First-principles data

Within r²SCAN+rVV10, the ligand transfer F* + Si(CH3)4 → CH3* + SiF(CH3)3, which hands CH3 to a top Sn atom (originally bonded to 5 O and 1 F) on fluorinated rutile SnO₂(110) surface with F coverage of 9.3 nm⁻² (cell area 1.29 nm²) (remark: sensitive to the slab's thickness) is found to have a C-Sn distance at the transition state (a bond that the reaction forms) of 2.17 Å, a Si-F distance at the transition state (a bond that the reaction forms) of 2.32 Å, a Si-C distance at the transition state (a bond that the reaction breaks) of 2.59 Å, a F-Sn distance at the transition state (a bond that the reaction breaks) of 1.99 Å and a lower bound on the transition state's imaginary frequency of 113 cm-1.